Computed values

Calculations on an In atom (bonded to 6 O at 2.10 to 2.38 Å) in amorphous-phase InGaZnO₄ (defect-free, quenched sample 3) with HSE06 on r²SCAN geometries (remark: such values missed their lab check, which had only other elements; a learned potential made the glass) yield a quadrupole coupling constant C_Q of ¹¹⁵In of -116 MHz.